DFT results

Q: What does r²SCAN with the coupling to phonons give for Cu2NiZn (#123)?
A: The γ (r2SCAN, with SOC correction if any) is 2.54 mJ/(mol K²).

Task: estimate the Ziman's formula (on r²SCAN's electron-phonon coupling, with PBEsol's spin-orbit correction) result for NiPt2Sc4 (#166).
Answer: d ln ρe-ph/dT at room temperature (r2SCAN, SOC-corrected where applicable) 0.363 % per K

Task: estimate the r²SCAN result for the (111) surface of Ni6GaSi (Fm-3m).
Answer: surface energy 1.93 J m-2

Q: What does r²SCAN+rVV10 give for Ba2GaTe5Y(113) (#36)?
A: The surface energy is 0.52 J m-2.

Task: estimate the r²SCAN result for MoO6V3(10-17) (#155).
Answer: surface energy 1.73 J m-2

Task: estimate the r²SCAN+rVV10 with independent particles and HSE06's gap, at long wavelengths result for Mg2GeSiN4 (Pmn21).
Answer: long-wavelength birefringence in the independent-particle approximation 0.042 and n(0) (IPA) 2.04

Task: estimate the r²SCAN with the coupling to phonons result for KNa2 (#194).
Answer: γ (r2SCAN, with SOC correction if any) 4.57 mJ/(mol K²)

Q: What does r²SCAN+rVV10 give for BiLaSn(150) (#63)?
A: The surface energy is 0.92 J m-2.

Q: What does HSE06 give for N4WZn3 (#31)?
A: The phonon thermal conductivity in the direction of highest conductivity at room temperature from HSE06 Boltzmann transport calculations is 40.95 W/(m·K) and the ratio of polycrystalline to single-crystal lattice thermal conductivity for 50 nm grains at room temperature in HSE06 is 27.2 %.

Q: What does AMSET without the carriers' screening of phonons (r²SCAN's bands fitted to HSE06's, with spin-orbit coupling) give for kesterite Cu2ZnGeS4 (I-4)?
A: The ratio of POP to total scattering rate for holes in the pristine crystal at T = 600 K is 93 %, the AMSET p-type PF_best/PF_worst at 600 K and the optimal doping for the best axis is 1.0, the maximum p-type power factor along the best axis at 600 K from AMSET is 31.3 μW/(cm K²), the σ (p = 10¹⁹ cm⁻³, 600 K, AMSET) is 27 S/cm and the hole mobility at p = 10¹⁹ cm⁻³ and 600 K (AMSET) is 17 cm² V⁻¹ s⁻¹.

Q: What does r²SCAN give for Pr3Sn5(112) (#63)?
A: The surface energy is 0.64 J m-2.

Q: What does DD-r²SCANH with spin-orbit coupling give for In2O5P (#2)?
A: The energy by which the lowest direct gap exceeds the band gap with the DD-r2SCANH functional is 0.24 eV.

Task: estimate the PBE0 result for Cs3I7Sn2 (#139).
Answer: calculated min. direct gap 1.62 eV, theoretical density 4.12 g/cc and energy above the convex hull of competing phases 10 meV per atom

Task: estimate the Boltzmann equation in r²SCAN+rVV10, with Mg's mass set to 112.4 result for chalcopyrite MgP2Sn (temperature: 300, mass of: Mg, mass: 112.4).
Answer: average lattice thermal conductivity at room temperature (BTE, r2SCAN) with the atomic mass of one element changed 23.87 W/(m·K), largest eigenvalue of κ_lat (r2SCAN, phonon BTE, T = 300 K, one element's mass altered) 25.34 W/(m·K), κ_lat along the lowest-conductivity axis (T = 300 K, BTE, r²SCAN, mass of one atomic species changed) 23.14 W/(m·K), r2SCAN-BTE phonon thermal conductivity anisotropy factor (highest/lowest direction) at room temperature after changing the atomic mass of one element 1.10, direction-averaged κL at room temperature without isotope scattering (r2SCAN phonon BTE, modified atomic mass for one element) 26.49 W/(m·K) and mean relative phonon linewidth at room temperature (BTE, r2SCAN, one element's mass changed) 0.40 %

Q: What does r²SCAN give for O3TiV (#161)?
A: The calculated VBM–CBM gap is 0.48 eV.

Q: What does r²SCAN give for C3Hf4 (#15)?
A: The theoretical density is 12.47 g/cc, the energy above the convex hull of competing phases is -6 meV per atom and the electronic DOS g(EF) is 0.247 per eV per atom.

Q: What does r²SCAN give for Ga3GeRhY (#139)?
A: The net magnetization is 0.00 μ_B/atom.

Q: What does r²SCAN give for Hf2OZr2(100) (#123)?
A: The surface energy is 1.66 J m-2.

Q: What does r²SCAN give for Zr2TiC3 (Immm)?
A: The bulk modulus K is 236 GPa.

Q: What does r²SCAN give for the (11-20) surface of Sc3Ru2Au (P-3m1)?
A: The surface energy is 1.81 J m-2.

Task: estimate the r²SCAN+rVV10 result for Cd2Se3Zn (#9).
Answer: atomic volume 26.2 Å3/atom

Task: estimate the HSE06 result for aluminum monoselenide (AlSe) (#160).
Answer: calculated VBM–CBM gap 2.09 eV

Q: What does r²SCAN+U give for Cu3Nb2O8 (#2)?
A: The theoretical density is 5.59 g/cc and the energy above the convex hull of competing phases is 16 meV per atom.

Q: What does anisotropic Eliashberg theory in PBEsol give for CInTi2 (#194)?
A: The Tc (aniso. Eliashberg) is 0.0 K.
Experimentally, it has a superconducting temperature of 3.1 K.